{"formula": "Sc6Lu2InS3", "sg": "C2/m", "xc": "DFT-PBEsol", "density of states within about 0.4 eV of the Fermi energy [states/eV per atom]": 0.977, "Hill-averaged shear modulus GH [GPa]": 33.42, "Young's modulus (Voigt–Reuss–Hill average) [GPa]": 86.22, "Poisson's ratio νH in the Hill approximation": 0.290, "speed of sound (longitudinal, polycrystalline) [km/s]": 4.564, "polycrystalline shear wave velocity [km/s]": 2.483}
{"formula": "InRuIrSn", "sg": "No. 44", "xc": "r²SCAN+SOC", "density of states within about 0.4 eV of the Fermi energy [states/eV per atom]": 0.545}
{"formula": "Mo3PtS7Te", "sg": "No. 156", "xc": "HSE06+D3(BJ)", "density of states within about 0.4 eV of the Fermi energy [states/eV per atom]": 0.190, "Hill-averaged shear modulus GH [GPa]": 42.08, "Young's modulus (Voigt–Reuss–Hill average) [GPa]": 103.8, "elastic stiffness coefficient c11 [GPa]": 193.1, "elastic stiffness coefficient c12 [GPa]": 68.51, "elastic stiffness coefficient c13 [GPa]": 17.81}
{"formula": "InNiBi", "sg": "F-43m", "xc": "DFT-PBEsol", "density of states within about 0.4 eV of the Fermi energy [states/eV per atom]": 0.467, "max. Γ phonon freq. (computed cell) [cm⁻¹]": 157.9}
{"formula": "Y4RuCo", "sg": "No. 97", "xc": "r²SCAN+rVV10", "density of states within about 0.4 eV of the Fermi energy [states/eV per atom]": 0.966}
{"formula": "KZrTe2", "sg": "No. 160", "xc": "r²SCAN+SOC", "density of states within about 0.4 eV of the Fermi energy [states/eV per atom]": 0.535}
{"formula": "ordered Ba0.5Sr0.5In0.5Ga0.5Al", "sg": "No. 44", "xc": "r²SCAN+D3(BJ)+SOC", "density of states within about 0.4 eV of the Fermi energy [states/eV per atom]": 0.287}
{"formula": "fluorite-type CoSi2", "xc": "DFT (LDA)", "density of states within about 0.4 eV of the Fermi energy [states/eV per atom]": 0.311}
{"formula": "TaTiHf2Nb2Si4", "sg": "No. 10", "xc": "DFT-PBEsol", "density of states within about 0.4 eV of the Fermi energy [states/eV per atom]": 0.404, "Hill-averaged shear modulus GH [GPa]": 122.9, "Young's modulus (Voigt–Reuss–Hill average) [GPa]": 301.3, "max. Γ phonon freq. (computed cell) [cm⁻¹]": 476.3, "formation energy referenced to the P4/m phases of TaTiNb4Si4 and TaTiHf4Si4 [meV/atom]": -7.983, "Poisson's ratio νH in the Hill approximation": 0.226}
{"formula": "ZrPd2Au", "sg": "No. 69", "xc": "AM05", "density of states within about 0.4 eV of the Fermi energy [states/eV per atom]": 0.338}
{"formula": "ordered Ta2Si0.75Ge0.25", "sg": "No. 89", "xc": "DFT-r2SCAN", "density of states within about 0.4 eV of the Fermi energy [states/eV per atom]": 0.547}
{"formula": "Cr2AlC", "sg": "No. 12", "xc": "DFT-r2SCAN", "density of states within about 0.4 eV of the Fermi energy [states/eV per atom]": 0.677, "spin polarization P close to the Fermi level [%]": -20.54, "maximum spin magnetic moment on a single atom [μ_B]": 0.850}
{"formula": "Ca2PdIn", "sg": "No. 65", "xc": "HISS", "density of states within about 0.4 eV of the Fermi energy [states/eV per atom]": 0.378}
{"formula": "ordered Hf0.5Ti0.5B2", "sg": "No. 191", "case": "1 + 1 superlattice", "xc": "DFT-HSE06", "remark": "doubtful: the average over energy may be far from the value at the Fermi level itself, and can even change the other way", "density of states within about 0.4 eV of the Fermi energy [states/eV per atom]": 0.104}
{"formula": "FrRbSe3S", "sg": "No. 8", "xc": "DFT-HSE06", "density of states within about 0.4 eV of the Fermi energy [states/eV per atom]": 0.279}
{"formula": "CuAuAg4", "sg": "No. 12", "xc": "SOGGA", "density of states within about 0.4 eV of the Fermi energy [states/eV per atom]": 0.259}
{"formula": "CoGe2", "sg": "No. 140", "xc": "DFT (LDA)", "density of states within about 0.4 eV of the Fermi energy [states/eV per atom]": 0.434}
{"formula": "Pt4AlGa3Ge4", "sg": "P-43m", "xc": "DFT (LDA)", "density of states within about 0.4 eV of the Fermi energy [states/eV per atom]": 0.316}
{"formula": "CVMo", "sg": "No. 10", "xc": "r²SCAN+SOC", "density of states within about 0.4 eV of the Fermi energy [states/eV per atom]": 0.497, "formation energy referenced to the P-3m1 phases of CV2 and CMo2 [meV/atom]": -23.79}
{"formula": "VWTaO6", "sg": "P42nm", "xc": "DFT-r2SCAN", "remark": "not the ground state", "density of states within about 0.4 eV of the Fermi energy [states/eV per atom]": 0.312, "spin polarization P close to the Fermi level [%]": 19.40}
{"formula": "In2Ga4P3Bi3", "sg": "No. 156", "xc": "DFT-r2SCAN", "density of states within about 0.4 eV of the Fermi energy [states/eV per atom]": 0.121}
{"formula": "Ge5C", "sg": "P-6m2", "case": "on the lattice of Si5C", "xc": "DFT-PBEsol", "density of states within about 0.4 eV of the Fermi energy [states/eV per atom]": 0.170}
{"formula": "Li2CaMg3Au6", "sg": "No. 65", "xc": "DFT-r2SCAN", "density of states within about 0.4 eV of the Fermi energy [states/eV per atom]": 0.304, "max. Γ phonon freq. (computed cell) [cm⁻¹]": 295.6, "formation energy referenced to the P4/mmm phases of CaMgAu2 and LiMgAu2 [meV/atom]": 34.66}
{"formula": "V9Ti2Re", "sg": "No. 65", "case": "+2% biaxial strain in the (010) plane", "xc": "DFT-HSE06", "density of states within about 0.4 eV of the Fermi energy [states/eV per atom]": 1.029, "total energy per atom referenced to zero strain [meV/atom]": 6.475, "mean in-plane stress (negative in compression) [GPa]": 2.965}
{"formula": "Nb6C3N2", "sg": "No. 12", "xc": "r²SCAN+SOC", "density of states within about 0.4 eV of the Fermi energy [states/eV per atom]": 0.382}
{"formula": "Co2NiAl3", "sg": "No. 123", "xc": "AM05", "density of states within about 0.4 eV of the Fermi energy [states/eV per atom]": 0.547}
{"formula": "IrAuSn4", "sg": "No. 123", "xc": "DFT-r2SCAN", "density of states within about 0.4 eV of the Fermi energy [states/eV per atom]": 0.390}
{"formula": "B2 ScRu", "sg": "Pm-3m", "xc": "OFR2", "density of states within about 0.4 eV of the Fermi energy [states/eV per atom]": 0.925}
{"formula": "TiCoNiAl3", "sg": "No. 139", "xc": "PBEsol+SOC", "density of states within about 0.4 eV of the Fermi energy [states/eV per atom]": 0.688, "maximum spin magnetic moment on a single atom [μ_B]": 0.316, "magnitude of the largest atomic orbital magnetic moment [μ_B]": 0.022}
{"formula": "ordered MnRu2Al1.5In1.5", "sg": "No. 139", "xc": "LDA+SOC", "density of states within about 0.4 eV of the Fermi energy [states/eV per atom]": 0.666, "maximum spin magnetic moment on a single atom [μ_B]": 2.912, "magnitude of the largest atomic orbital magnetic moment [μ_B]": 0.041}
{"formula": "NbCo3", "sg": "No. 69", "xc": "DFT-PBEsol", "density of states within about 0.4 eV of the Fermi energy [states/eV per atom]": 1.221, "spin polarization P close to the Fermi level [%]": -27.15, "maximum spin magnetic moment on a single atom [μ_B]": 0.898}
{"formula": "CaIn4BiSb", "sg": "No. 8", "xc": "DFT (LDA)", "density of states within about 0.4 eV of the Fermi energy [states/eV per atom]": 0.465}